Computed values

Calculations on BaTcO3 in Pm-3m with DFT-PBEsol yield a calculated energy gap of 0.48 eV. Calculations on monoclinic MgSn₂₄S₅₃ in Cm, monoclinic with r2SCAN+rVV10 yield a calculated energy gap of 1.28 eV. With hybrid DFT (HSE06), we obtain for monoclinic MgV₂O₃ in C2/m, monoclinic a calculated energy gap of 2.91 eV. Calculations on orthorhombic CdCr₃S₄ in Pmn2₁, orthorhombic with hybrid DFT (HSE06) yield a calculated energy gap of 1.44 eV.